According to r²SCAN, the (211) surface of cubic CaTiO3 (Pm-3m) (remark: perhaps lowered by a distortion) has an E_surf of 1.08 J m-2.

At the r²SCAN+rVV10 level, a (211)-oriented surface of V3FeCo4 (Im-3m) shows an E_surf of 3.26 J m-2.

At the r²SCAN level, a (021)-oriented surface of Ni12Ga7GeAs4 (P1) (spin polarisation off) shows an E_surf of 1.41 J m-2.

At the r²SCAN level, a (112)-oriented surface of La8Fe4Ti4As3N12S (P4mm) shows an E_surf of 1.09 J m-2.

According to r²SCAN, a (12-31)-oriented surface of Ti3Se4 (P63/m) has an E_surf of 0.68 J m-2.

According to r²SCAN+U, the (10-14) surface of CrF3 (R-3c) has an E_surf of 1.00 J m-2.

According to r²SCAN, a (331)-oriented surface of Heusler ScPd2Pb has an E_surf of 1.13 J m-2.

According to r²SCAN, a (11-20)-oriented surface of BaGe2 (P-3m1) has an E_surf of 0.52 J m-2.

At the r²SCAN level, a (11-20)-oriented surface of Fe3Co4 (R-3) shows an E_surf of 2.80 J m-2.

According to r²SCAN+rVV10, a (2-1-11)-oriented surface of BiPa2S6 (P-3) has an E_surf of 0.72 J m-2.

At the r²SCAN level, a (111)-oriented surface of MoMnC (Pmn21) shows an E_surf of 2.35 J m-2.

According to PBEsol, a (10-1)-oriented surface of VCo3Pd2 (C2/m) has an E_surf of 2.03 J m-2.

According to r²SCAN, the (001) surface of Li2Ca2NdYF12 (P1) has an E_surf of 0.70 J m-2.

At the r²SCAN level, the (100) surface of Ti7WCo16Si8 (Fm-3m) shows an E_surf of 2.78 J m-2.

According to r²SCAN, the (1-21) surface of Cu2RhIrRe2S8 (P-1) has an E_surf of 0.59 J m-2.

According to r²SCAN+D4, a (11-26)-oriented surface of GaSbPo2 (R-3m) has an E_surf of 0.38 J m-2.

At the r²SCAN level, a (201)-oriented surface of LuMnSi (Pnma) shows an E_surf of 1.67 J m-2.

At the r²SCAN level, a (111)-oriented surface of Mn3Ir2Al (Fd-3m) shows an E_surf of 1.63 J m-2.

At the PBEsol level, a (010)-oriented surface of CoSi2P3 (Imm2) (spin polarisation off) shows an E_surf of 0.66 J m-2.

At the r²SCAN level, the (0001) surface of TiNiGe (R3m) (another cut, no spin) shows an E_surf of 2.02 J m-2.

At the r²SCAN level, the (11-23) surface of Mg2NbN3 (R3c) shows an E_surf of 1.53 J m-2.

At the r²SCAN level, a (112)-oriented surface of TiCrIr2 (I4/mmm) shows an E_surf of 2.16 J m-2.

At the r²SCAN+rVV10 level, a (102)-oriented surface of CoO(OH) (Pnma) (spin polarisation off) shows an E_surf of 1.31 J m-2.

At the r²SCAN level, a (001)-oriented surface of La2FeTiAsN3 (P4/nmm) (remark: may be polar) shows an E_surf of 1.37 J m-2.

According to r²SCAN+rVV10, a (100)-oriented surface of ZrNbCo4Sn2 (P4/mmm) has an E_surf of 2.15 J m-2.

According to r²SCAN, a (101)-oriented surface of AlPO4 (P21) has an E_surf of 0.74 J m-2.

At the r²SCAN+rVV10 level, a (211)-oriented surface of MgPo (F-43m) shows an E_surf of 0.51 J m-2.

At the r²SCAN level, the (102) surface of Cs3CaInSn3 (Pnma) (remark: may be polar) shows an E_surf of 0.24 J m-2.

At the r²SCAN level, a (112)-oriented surface of NbPO5 (P42/m) shows an E_surf of 0.64 J m-2.

According to r²SCAN, the (331) surface of ScPtZn2 (Fm-3m) has an E_surf of 1.49 J m-2.

According to r²SCAN, a (02-21)-oriented surface of Fe4GeO8 (R3m) has an E_surf of 1.15 J m-2.

At the r²SCAN+U level, the (010) surface of La3Mg4Sb5O21 (P1) (remark: may be polar) shows an E_surf of 1.35 J m-2.